Relaxed structures from a DFT study of the ligand transfer F* + Sn(acac)2 → acac* + SnF(acac), which hands acac to a top Ga atom (originally bonded to 5 F) on amorphous GaF3

They can include metastable forms and reference structures, such as a clean host or a free molecule. Learned potentials proposed many of the starting structures, and made any amorphous part.

A slab (C10F72Ga24H14O4Sn), relaxed in r2SCAN+rVV10 with the first 37 atoms held:
125
Lattice="11.8 0 0 0 11.8 0 0 0 27.5" pbc="T T F"
F 5.499 10.3 6
F 2.721 4.565 6.251
F 8.123 4.655 6.911
F 0.906 1.278 6.956
F 5.497 5.391 7.026
F 10.036 0.454 7.3
F 3.39 7.111 7.346
F 7.75 7.463 7.412
Ga 3.699 5.171 7.524
F 10.577 3.028 7.554
Ga 5.578 10.918 7.602
F 7.37 11.511 7.599
F 5.22 0.968 7.843
Ga 7.06 5.948 7.872
F 0.721 6.88 7.936
F 3.733 10.646 8.023
Ga 11.488 1.407 8.189
F 8.195 2.291 8.338
F 4.308 3.477 8.263
Ga 9.163 3.945 8.331
F 10.085 5.64 8.307
F 1.759 9.291 8.547
Ga 8.721 0.465 8.625
Ga 2.305 7.481 8.839
F 2.752 1.047 8.898
F 10.232 8.165 8.928
F 5.935 9.578 8.884
F 2.911 5.622 9.138
F 5.808 6.727 9.138
F 9.158 10.447 9.086
Ga 2.246 11.035 9.052
F 0.512 11.544 9.05
Ga 4.396 1.905 9.258
F 7.716 4.903 9.253
Ga 11.276 6.661 9.362
F 0.51 2.511 9.515
F 10.194 1.097 9.606
F 3.76 8.147 9.846
F 0.287 5.09 9.887
F 9.912 3.688 10.008
F 4.712 0.172 10.161
F 7.677 0.413 10.194
F 5.974 2.284 10.215
F 1.019 7.491 10.22
Ga 5.634 8.207 10.252
F 7.62 8.192 10.325
Ga 9.257 9.06 10.253
F 3.523 2.825 10.619
F 2.734 10.663 10.813
Ga 11.568 3.588 10.873
F 10.101 6.682 10.922
F 10.862 9.141 11.204
F 5.286 9.637 11.382
F 1.577 1.149 11.546
F 8.054 3.105 11.468
Ga 7.071 1.485 11.603
F 5.977 4.708 11.622
F 1.442 3.795 11.676
F 5.45 7.153 11.813
F 8.716 10.03 11.786
Ga 4.355 11.218 11.838
F 11.056 2.137 11.905
F 3.047 5.972 11.901
F 11.137 11.373 12.214
F 6.094 0.02 12.273
Ga 2.719 2.598 12.295
F 10.796 4.555 12.299
F 8.574 0.901 12.639
F 3.839 1.094 12.588
F 0.298 6.774 12.607
Ga 4.727 5.561 12.711
F 8.467 5.589 12.768
Ga 10.286 6.263 12.848
Ga 0.312 0.991 12.938
Ga 7.365 4.078 12.935
F 2.315 8.333 12.924
Ga 10.257 9.857 12.931
F 6.254 2.49 12.98
F 3.896 3.807 13.069
F 9.666 8.071 13.213
F 3.667 10.412 13.34
Ga 1.975 6.472 13.465
F 1.557 2.216 13.733
F 1.4 11.508 13.817
F 0.049 9.397 13.86
F 6.144 5.071 13.983
Ga 1.942 9.741 14.033
F 8.463 3.098 14.126
F 1.621 4.867 14.097
F 3.867 6.456 14.107
F 10.843 1.279 14.268
F 9.49 10.869 14.279
Ga 8.95 1.09 14.469
F 10.477 6.019 14.625
O 7.194 0.55 14.883
H 4.647 1.372 14.907
F 1.307 7.329 15.022
H 4.851 11.569 15.587
F 2.391 9.719 15.707
C 5.044 0.828 15.769
C 6.511 1.076 15.835
H 1.364 2.96 15.778
O 9.344 1.564 16.249
Sn 11.493 7.208 16.471
H 4.527 1.151 16.67
C 1.198 3.129 16.845
O 0.039 5.165 16.837
C 7.069 1.831 16.871
C 8.438 2.018 17.044
C 1.177 4.605 17.046
H 0.229 2.696 17.091
H 3.964 8.002 17.306
H 1.995 2.643 17.405
C 2.347 5.282 17.4
H 3.256 4.7 17.457
H 6.401 2.249 17.61
C 2.421 6.639 17.719
O 1.417 7.434 17.734
H 9.558 3.615 17.848
H 4.539 6.536 18.14
C 3.732 7.262 18.076
C 8.974 2.767 18.217
H 9.664 2.124 18.768
H 8.188 3.116 18.882
H 3.635 7.804 19.019

A slab (C10F72Ga24H14O4Sn), relaxed in r2SCAN+rVV10 with the first 37 atoms held:
125
Lattice="11.8 0 0 0 11.8 0 0 0 27.5" pbc="T T F"
F 5.499 10.3 6
F 2.721 4.565 6.251
F 8.123 4.655 6.911
F 0.906 1.278 6.956
F 5.497 5.391 7.026
F 10.036 0.454 7.3
F 3.39 7.111 7.346
F 7.75 7.463 7.412
Ga 3.699 5.171 7.524
F 10.577 3.028 7.554
Ga 5.578 10.918 7.602
F 7.37 11.511 7.599
F 5.22 0.968 7.843
Ga 7.06 5.948 7.872
F 0.721 6.88 7.936
F 3.733 10.646 8.023
Ga 11.488 1.407 8.189
F 8.195 2.291 8.338
F 4.308 3.477 8.263
Ga 9.163 3.945 8.331
F 10.085 5.64 8.307
F 1.759 9.291 8.547
Ga 8.721 0.465 8.625
Ga 2.305 7.481 8.839
F 2.752 1.047 8.898
F 10.232 8.165 8.928
F 5.935 9.578 8.884
F 2.911 5.622 9.138
F 5.808 6.727 9.138
F 9.158 10.447 9.086
Ga 2.246 11.035 9.052
F 0.512 11.544 9.05
Ga 4.396 1.905 9.258
F 7.716 4.903 9.253
Ga 11.276 6.661 9.362
F 0.51 2.511 9.515
F 10.194 1.097 9.606
F 0.323 5.09 9.835
F 3.765 8.132 9.851
F 9.935 3.724 10.012
F 4.663 0.172 10.199
F 7.664 0.375 10.193
F 5.979 2.25 10.216
F 1.035 7.479 10.231
Ga 5.641 8.217 10.246
F 7.619 8.208 10.323
Ga 9.264 9.07 10.252
F 3.537 2.802 10.64
F 2.69 10.649 10.797
Ga 11.613 3.62 10.859
F 10.212 6.747 10.983
F 10.914 9.27 11.071
F 5.21 9.61 11.409
F 8.1 3.009 11.454
F 1.585 1.151 11.637
Ga 7.05 1.418 11.619
F 6.044 4.665 11.572
F 1.502 3.847 11.679
F 5.515 7.132 11.8
F 8.764 9.991 11.818
F 11.087 2.215 11.923
F 3.096 6.079 11.947
Ga 4.262 11.19 11.869
F 11.134 11.533 12.199
Ga 2.733 2.589 12.313
F 10.937 4.633 12.284
F 6.026 11.776 12.289
F 8.542 0.821 12.657
F 3.821 1.072 12.666
Ga 4.862 5.526 12.683
F 8.551 5.533 12.676
F 0.474 6.807 12.757
Ga 10.415 9.916 12.843
Ga 7.481 4.023 12.911
Ga 10.382 6.291 12.921
Ga 0.302 1.092 13.037
F 6.276 2.479 12.967
F 3.892 3.855 13.045
F 9.888 8.138 13.228
F 0.418 9.49 13.243
F 3.357 10.325 13.244
Ga 2.13 6.421 13.518
F 1.554 2.365 13.76
F 6.271 5.021 13.945
F 4.049 6.337 14.12
F 8.493 3.022 14.152
F 1.245 11.711 14.162
F 10.786 1.439 14.289
F 2.291 8.104 14.265
F 9.672 10.864 14.261
Ga 1.812 9.935 14.446
Ga 8.951 1.026 14.489
F 1.663 5.086 14.524
F 10.397 5.952 14.641
O 7.185 0.498 14.859
H 4.68 1.374 14.937
H 4.809 11.516 15.497
C 5.041 0.749 15.759
F 0.482 9.605 15.767
C 6.511 0.931 15.865
F 2.863 10.272 15.883
O 9.347 1.323 16.315
H 3.733 6.213 16.536
H 4.519 1.016 16.674
H 9.381 7.487 16.666
H 2.546 4.92 16.831
H 0.315 5.599 16.799
C 7.085 1.523 16.993
H 9.829 5.854 17.145
C 8.457 1.649 17.183
C 2.948 5.857 17.204
C 0.547 6.578 17.194
C 1.893 6.904 17.347
C 9.874 6.897 17.442
C 11.275 7.392 17.575
O 2.343 8.077 17.645
Sn 1.258 9.863 17.743
H 6.427 1.848 17.785
O 11.396 8.568 18.083
H 3.407 5.704 18.185
H 9.649 3.03 18.255
H 9.337 7.069 18.377
C 9.01 2.171 18.468
H 9.647 1.406 18.917
H 8.229 2.453 19.169

A slab (C5F71Ga24H7O2), relaxed in r2SCAN+rVV10 with the first 37 atoms held:
109
Lattice="11.8 0 0 0 11.8 0 0 0 27.5" pbc="T T F"
F 5.499 10.3 6
F 2.721 4.565 6.251
F 8.123 4.655 6.911
F 0.906 1.278 6.956
F 5.497 5.391 7.026
F 10.036 0.454 7.3
F 3.39 7.111 7.346
F 7.75 7.463 7.412
Ga 3.699 5.171 7.524
F 10.577 3.028 7.554
Ga 5.578 10.918 7.602
F 7.37 11.511 7.599
F 5.22 0.968 7.843
Ga 7.06 5.948 7.872
F 0.721 6.88 7.936
F 3.733 10.646 8.023
Ga 11.488 1.407 8.189
F 8.195 2.291 8.338
F 4.308 3.477 8.263
Ga 9.163 3.945 8.331
F 10.085 5.64 8.307
F 1.759 9.291 8.547
Ga 8.721 0.465 8.625
Ga 2.305 7.481 8.839
F 2.752 1.047 8.898
F 10.232 8.165 8.928
F 5.935 9.578 8.884
F 2.911 5.622 9.138
F 5.808 6.727 9.138
F 9.158 10.447 9.086
Ga 2.246 11.035 9.052
F 0.512 11.544 9.05
Ga 4.396 1.905 9.258
F 7.716 4.903 9.253
Ga 11.276 6.661 9.362
F 0.51 2.511 9.515
F 10.194 1.097 9.606
F 3.763 8.144 9.844
F 0.305 5.088 9.874
F 9.918 3.693 10.004
F 4.697 0.159 10.158
F 7.665 0.395 10.186
F 5.965 2.262 10.213
F 1.034 7.484 10.231
Ga 5.647 8.214 10.242
F 7.625 8.211 10.327
Ga 9.275 9.068 10.264
F 3.502 2.809 10.626
F 2.714 10.664 10.816
Ga 11.573 3.596 10.871
F 10.14 6.711 10.931
F 10.885 9.195 11.194
F 8.065 3.053 11.44
F 5.237 9.615 11.4
F 1.568 1.141 11.621
Ga 7.066 1.451 11.606
F 5.967 4.653 11.552
F 1.44 3.826 11.728
F 3.07 5.946 11.776
F 5.484 7.132 11.782
F 8.727 10.061 11.776
Ga 4.336 11.216 11.834
F 11.062 2.149 11.91
Ga 2.713 2.582 12.309
F 10.821 4.58 12.274
F 11.183 11.395 12.283
F 6.076 11.789 12.269
F 3.848 1.095 12.601
F 8.428 5.564 12.597
F 8.555 0.875 12.651
Ga 4.793 5.534 12.655
F 0.3 6.793 12.653
Ga 7.399 4.048 12.9
Ga 10.244 6.258 12.89
Ga 10.254 9.874 12.94
Ga 0.288 1.053 13.026
F 6.244 2.484 12.953
F 3.837 3.853 13.07
F 2.281 8.289 13.118
F 9.658 8.099 13.168
Ga 2.037 6.436 13.255
F 3.563 10.433 13.325
F 1.545 2.296 13.768
F 6.174 5.052 13.925
F 0.061 9.397 13.851
F 3.9 6.46 13.978
F 1.352 11.597 14.004
F 8.45 3.073 14.118
Ga 1.889 9.831 14.093
F 10.785 1.341 14.298
F 9.491 10.878 14.29
F 1.572 5.258 14.43
Ga 8.897 1.078 14.498
F 10.246 5.934 14.602
O 7.139 0.521 14.859
H 4.577 1.133 14.927
F 2.317 9.481 15.727
H 4.862 11.362 15.658
C 5 0.635 15.803
C 6.455 0.944 15.864
O 9.275 1.501 16.285
H 4.469 0.955 16.696
C 6.999 1.633 16.947
C 8.364 1.853 17.124
H 6.327 1.966 17.724
H 9.404 3.433 18.055
C 8.883 2.52 18.352
H 9.623 1.873 18.825
H 8.092 2.759 19.058
